compound & space group & system & theory & remark & result & measured \\
\hline
anatase titanium(IV) oxide & - & - & DFT (LDA) & - & computed band-gap energy 2.02 eV & band gap = 3.2 eV (anatase, bulk) \\
MoAs2 & Cmc21 & neutral As vacancy (5-fold site), 36-atom cell & DFT (r2SCAN) & - & density of states within about 0.4 eV of the Fermi energy 0.466 states/eV per atom & - \\
hexagonal trilithium arsenide (Li3As) & P63/mmc, #194 & (0001) surface, film thickness 3.9 Å & hybrid DFT (HSE06) & - & computed lowest direct band-gap energy E_dir 1.561 eV & - \\
monoclinic Hf2Ti6C5 & Cm, #8 & vanadium substitutional on hafnium (4-fold site), substituted fraction x = 1/4 & DFT (r2SCAN) & - & density of states within about 0.4 eV of the Fermi energy 0.460 states/eV per atom & - \\
rhombohedral MgRh4Zn3 & R-3m, #166 & (11-20) surface, film thickness 8.5 Å & N12 & doubtful & density of states within about 0.2 eV of the Fermi energy 0.924 states/eV per atom & - \\
monoclinic Ag3In & C2/m, #12 & cadmium substitutional on indium (CdIn), substituted fraction x = 1/8 & DFT (LDA) & doubtful: it includes the strain energy of another functional's geometry & energy of substitution -0.02 eV & - \\
InGa6AsSb6 & P1 & - & DFT-PBEsol & - & a 4.321 Å; length of lattice vector b 4.322 Å; unit-cell edge length c 24.82 Å & - \\
monoclinic TiMo6Co & C2/m, #12 & neutral titanium-on-molybdenum antisite defect (TiMo) (next to 3 Co, 10 Mo and 1 Ti), 24-atom cell, chemical potentials of the pure elements & PET-OMat-S (machine-learned potential) & - & ΔEf -0.75 eV & - \\
SrAg2GaSi & - & (100) surface slab, thickness t ≈ 9 Å (ordered-cell indices), Pd substitution at the outermost Ag sites & DFT-PBEsol & - & mean NN distance 2.607 Å; thickness between the outermost atoms 6.886 Å; minimum distance d_min from a substitution site to any atom in the rest of the slab 2.382 Å & - \\
FrLi2As & - & (010) surface slab, thickness: approx. 14 Å, indexing: ordered cell & hybrid DFT (HSE06) & - & computed lowest direct band-gap energy E_dir 1.201 eV & - \\
ScHfRuCo & P4mm & (110) surface, 6.7 Å film & DFT-PBEsol & - & mean NN distance 2.633 Å; vertical distance between the film's topmost and bottommost nuclei 4.584 Å; minimum nearest-neighbour distance 2.518 Å & - \\
AsSBr & P21/m & - & TASK & doubtful & electron effective mass 0.48 mₑ & - \\
rhombohedral Sc8P3Te3S & R-3m, #166 & neutral vacancy on the phosphorus sublattice (VP), 30-atom supercell & DFT (r2SCAN) & - & mean outward relaxation of the nearest neighbours around the defect 0.003 Å; maximum host-atom displacement 0.043 Å & - \\
orthorhombic B5P2AsSb2 & Imm2, #44 & (010) surface, film thickness 5.1 Å & DFT-PBEsol & - & work function Φ 5.30 eV & - \\
tetragonal Cs2NaNbOF5 & I4mm, #107 & neutral vacancy on the fluorine sublattice (VF) (next to 1 Na and 1 Nb), 30-atom cell, chemical potentials of the pure elements & PET-MAD-S 1.6 (machine-learned potential) & - & ΔEf 6.62 eV & - \\
Mg3BN3 & P63/mmc & As substituting for N (5-fold site), 1 in 24 & DFT (r2SCAN) & - & a 3.581 Å; unit-cell edge length c 16.22 Å; mean dopant-site bond length (CN = 5) 2.374 Å; change in cell volume per atom 3.989 % & - \\